First-principles data

| Crystal | Space group | System | Theory | Remark | Result |
|---|---|---|---|---|---|
| TiVPtSe6 | Cm | sheet, 1 layer | r²SCAN+D3(BJ) | - | cleavage energy 0.42 J/m² |
| Nb2CN (11-20) | P3m1, trigonal | 6.2 Å film | HSE | doubtful: it includes the strain energy of another functional's geometry | surface energy 2.66 J/m² |
| Mn2FePtNi4 | Cmmm | - | r²SCAN | - | mean distance from Fe to its 12 nearest neighbours 2.574 Å |
| SrAl6HfO12 | C2 | neutral O vacancy (site 2 of 6), 40-atom cell | HSE | - | largest shift of a host atom 0.793 Å |
| U2RuGa8 | P4/mmm, tetragonal | In_Ga (site 2 of 3), 6.25% In | r²SCAN | not the ground state | density of states within about 0.4 eV of the Fermi level 0.540 states/eV per atom; spin polarisation near the Fermi level 20.36 %; largest spin moment on one atom 2.223 μB |
| high-pressure clinoenstatite (MgSiO3) | C2/c | Fe substituting for Si, 8.33% Fe | GGA-PBEsol | doubtful: the cell isn't fully relaxed | net spin moment of the cell 4 μB; largest spin moment on one atom 2.803 μB |
| Ta2PdSe6 | C2/m, monoclinic | Vac_Se (q = 0) (site 2 of 3), 27-atom cell, from the pure elements | DFT-LDA | doubtful: it includes the strain energy of another functional's geometry | formation energy 2.57 eV |
| LaCu2Sb2S2O4 | Fmmm, orthorhombic | Mn_Cu, 1 in 6 | rVV10 | - | substitution energy -1.19 eV |
| Al7P5As2 | R3m, rhombohedral | Te_As (site 1 of 2), 1 in 8 | optB88-vdW | doubtful: it includes the strain energy of another functional's geometry | substitution energy 1.34 eV |
| La2Ir2RuNi | C2/m, monoclinic | - | r²SCAN | - | volume 18.3 Å³ per atom |
| rhombohedral scandium trifluoride | R-3c, rhombohedral | Vac_Sc (q = 0), 32-atom cell | r²SCAN | - | net spin moment of the cell 3 μB; largest spin moment on one atom 0.883 μB |
| W3MoGe2Si6 | C2/m, monoclinic | Vac_Si (q = 0) (next to 3 Ge, 2 Si and 5 W), 36-atom cell | GGA-PBEsol | - | density of states within about 0.4 eV of the Fermi level 0.304 states/eV per atom |